Calculated properties

With scalar-relativistic ωB97M-V, we obtain for a two-atom system of uncharged Sb and I in free space (lowest-lying state found, measured from the free-atom dissociation limit) (remark: not checked against measurements) an interaction energy at a separation of 0.8 Å of 780.0 eV, an interaction energy at a separation of 0.9 Å of 497.6 eV, an interaction energy at a separation of 1 Å of 318.1 eV, an interaction energy at a separation of 1.1 Å of 207.0 eV, an interaction energy at a separation of 1.2 Å of 137.8 eV and an interaction energy at a separation of 1.3 Å of 93.49 eV. Calculations on a two-atom system of uncharged Al and Ga in free space (lowest-lying state found, measured from the free-atom dissociation limit) with scalar-relativistic CCSD(T) (remark: not checked against measurements) yield an interaction energy at a separation of 0.5 Å of 795.8 eV, an interaction energy at a separation of 0.6 Å of 469.2 eV, an interaction energy at a separation of 0.7 Å of 276.4 eV, an interaction energy at a separation of 0.8 Å of 162.7 eV, an interaction energy at a separation of 0.9 Å of 99.13 eV and an interaction energy at a separation of 1 Å of 63.23 eV. Calculations on a two-atom system of uncharged P and Rh in free space (lowest-lying state found, measured from the free-atom dissociation limit) with scalar-relativistic Hartree-Fock (remark: not checked against measurements) yield an interaction energy at a separation of 1.1 Å of 62.46 eV, an interaction energy at a separation of 1.2 Å of 38.61 eV, an interaction energy at a separation of 1.3 Å of 23.92 eV, an interaction energy at a separation of 1.4 Å of 14.81 eV, an interaction energy at a separation of 1.5 Å of 9.171 eV and an interaction energy at a separation of 1.6 Å of 5.716 eV. Calculations on a two-atom system of uncharged S and Bi in free space (lowest-lying state found, measured from the free-atom dissociation limit) with scalar-relativistic ωB97M-V (remark: not checked against measurements) yield an interaction energy at a separation of 0.3 Å of 7811.5 eV, an interaction energy at a separation of 0.35 Å of 5286.1 eV, an interaction energy at a separation of 0.4 Å of 3688.0 eV, an interaction energy at a separation of 0.45 Å of 2633.9 eV, an interaction energy at a separation of 0.5 Å of 1927.3 eV and an interaction energy at a separation of 0.6 Å of 1104.7 eV. With scalar-relativistic ωB97M-V, we obtain for an isolated pair of neutral Ar and Mo atoms (lowest electronic state found, relative to the separate atoms) (remark: not checked against measurements) an interaction energy at a separation of 0.25 Å of 8150.1 eV, an interaction energy at a separation of 0.3 Å of 5381.4 eV, an interaction energy at a separation of 0.35 Å of 3754.2 eV, an interaction energy at a separation of 0.4 Å of 2620.3 eV, an interaction energy at a separation of 0.45 Å of 1868.8 eV and an interaction energy at a separation of 0.5 Å of 1375.7 eV. Calculations on a two-atom system of uncharged Co and Rh in free space (lowest-lying state found, measured from the free-atom dissociation limit) with scalar-relativistic ωB97M-V (remark: not checked against measurements) yield an interaction energy at a separation of 1.3 Å of 23.83 eV, an interaction energy at a separation of 1.4 Å of 13.77 eV, an interaction energy at a separation of 1.5 Å of 7.696 eV, an interaction energy at a separation of 1.6 Å of 4.002 eV, an interaction energy at a separation of 1.8 Å of -0.109 eV and an interaction energy at a separation of 2 Å of -1.322 eV. Calculations on a two-atom system of uncharged Cs and Os in free space (lowest-lying state found, measured from the free-atom dissociation limit) with scalar-relativistic ωB97M-V (remark: not checked against measurements) yield an interaction energy at a separation of 0.9 Å of 521.8 eV, an interaction energy at a separation of 1 Å of 331.0 eV and an interaction energy at a separation of 1.1 Å of 211.5 eV. Calculations on an isolated pair of neutral Cl and Pd atoms (lowest electronic state found, relative to the separate atoms) with scalar-relativistic CCSD(T) (remark: not checked against measurements) yield an interaction energy at a separation of 0.7 Å of 494.5 eV, an interaction energy at a separation of 0.8 Å of 293.9 eV, an interaction energy at a separation of 0.9 Å of 174.7 eV, an interaction energy at a separation of 1 Å of 106.2 eV, an interaction energy at a separation of 1.1 Å of 65.97 eV and an interaction energy at a separation of 1.2 Å of 41.18 eV. Calculations on a two-atom system of uncharged Ni and Zr in free space (lowest-lying state found, measured from the free-atom dissociation limit) with scalar-relativistic PBE0 (remark: not checked against measurements) yield an interaction energy at a separation of 1.2 Å of 36.52 eV, an interaction energy at a separation of 1.3 Å of 20.99 eV, an interaction energy at a separation of 1.4 Å of 11.54 eV, an interaction energy at a separation of 1.5 Å of 5.807 eV, an interaction energy at a separation of 1.6 Å of 2.352 eV and an interaction energy at a separation of 1.8 Å of -0.917 eV. Calculations on a two-atom system of uncharged Ca and Cs in free space (lowest-lying state found, measured from the free-atom dissociation limit) with scalar-relativistic Hartree-Fock (remark: not checked against measurements) yield an interaction energy at a separation of 2 Å of 10.81 eV, an interaction energy at a separation of 2.2 Å of 6.757 eV, an interaction energy at a separation of 2.4 Å of 4.359 eV, an interaction energy at a separation of 2.6 Å of 2.967 eV, an interaction energy at a separation of 2.8 Å of 2.105 eV and an interaction energy at a separation of 3 Å of 1.528 eV. Calculations on a two-atom system of uncharged K and Hg in free space (lowest-lying state found, measured from the free-atom dissociation limit) with scalar-relativistic MP2 (remark: not checked against measurements) yield an interaction energy at a separation of 2.8 Å of 0.405 eV, an interaction energy at a separation of 3 Å of 0.172 eV and an interaction energy at a separation of 3.25 Å of 0.030 eV. Calculations on a two-atom system of uncharged Ne and Rh in free space (lowest-lying state found, measured from the free-atom dissociation limit) with scalar-relativistic PBE0 (remark: not checked against measurements) yield an interaction energy at a separation of 1.1 Å of 44.95 eV, an interaction energy at a separation of 1.2 Å of 28.63 eV, an interaction energy at a separation of 1.3 Å of 18.18 eV, an interaction energy at a separation of 1.4 Å of 11.46 eV, an interaction energy at a separation of 1.5 Å of 7.296 eV and an interaction energy at a separation of 1.6 Å of 4.741 eV. With scalar-relativistic CCSD(T), we obtain for an isolated pair of neutral S and Tc atoms (lowest electronic state found, relative to the separate atoms) (remark: not checked against measurements) an interaction energy at a separation of 1.3 Å of 24.41 eV, an interaction energy at a separation of 1.4 Å of 13.59 eV, an interaction energy at a separation of 1.5 Å of 6.809 eV, an interaction energy at a separation of 1.6 Å of 2.486 eV, an interaction energy at a separation of 1.8 Å of -1.978 eV and an interaction energy at a separation of 2 Å of -3.651 eV. Calculations on an isolated pair of neutral N and Ca atoms (lowest electronic state found, relative to the separate atoms) with scalar-relativistic LDA (remark: not checked against measurements) yield an interaction energy at a separation of 1.5 Å of -1.109 eV, an interaction energy at a separation of 1.6 Å of -2.023 eV and an interaction energy at a separation of 1.8 Å of -2.670 eV. Calculations on an isolated pair of neutral Ag and Sb atoms (lowest electronic state found, relative to the separate atoms) with scalar-relativistic CCSD(T) (remark: not checked against measurements) yield an interaction energy at a separation of 1.3 Å of 73.25 eV, an interaction energy at a separation of 1.4 Å of 46.59 eV, an interaction energy at a separation of 1.5 Å of 29.51 eV, an interaction energy at a separation of 1.6 Å of 18.47 eV, an interaction energy at a separation of 1.8 Å of 6.593 eV and an interaction energy at a separation of 2 Å of 1.507 eV. Calculations on an isolated pair of neutral Lu and Os atoms (lowest electronic state found, relative to the separate atoms) with scalar-relativistic r2SCAN (remark: not checked against measurements; lacks spin-orbit coupling, which matters here) yield an interaction energy at a separation of 1.1 Å of 153.5 eV, an interaction energy at a separation of 1.2 Å of 91.22 eV, an interaction energy at a separation of 1.3 Å of 53.43 eV, an interaction energy at a separation of 1.4 Å of 30.26 eV, an interaction energy at a separation of 1.5 Å of 16.11 eV and an interaction energy at a separation of 1.6 Å of 7.610 eV.